{"compound": "(010) CuZnGaSe3 surface", "space_group": "Cm, No. 8", "system": "5.9 Å thick", "method": "r²SCAN+rVV10", "remark": "doubtful: it includes the strain energy of another functional's geometry", "surface energy [J/m²]": 0.6}
{"compound": "(001) TiTaGe surface", "space_group": "I4/mmm, No. 139", "system": "14.1 Å thick", "method": "GGA-PBEsol", "surface energy [J/m²]": 1.6}
{"compound": "(100) Fe5Ga surface", "space_group": "Cmmm, No. 65", "system": "3.9 Å thick", "method": "r²SCAN+SOC", "surface energy [J/m²]": 2.2}
{"compound": "(110) TiNb2Mo surface", "space_group": "Fm-3m, No. 225", "system": "6.8 Å thick", "method": "SG4", "remark": "doubtful: it includes the strain energy of another functional's geometry", "surface energy [J/m²]": 2.5}
{"compound": "(110) Nb2RhCo surface", "space_group": "P4/mmm, No. 123", "system": "4.0 Å thick", "method": "r²SCAN", "surface energy [J/m²]": 2.5}
{"compound": "Hf2ZrCo3", "space_group": "P4/mmm", "system": "(110) surface, 6.6 Å film", "method": "PET-OMat-S (machine-learned potential)", "surface energy [J/m²]": 1.5}
{"compound": "BaCuGa3", "space_group": "I4mm", "system": "(100) surface, 6.6 Å film", "method": "r²SCAN+D3(BJ)-ATM", "surface energy [J/m²]": 1.0}
{"compound": "(010) IrNi5 surface", "space_group": "Amm2, No. 38", "system": "6.4 Å thick", "method": "GGA-PBEsol", "surface energy [J/m²]": 2.7}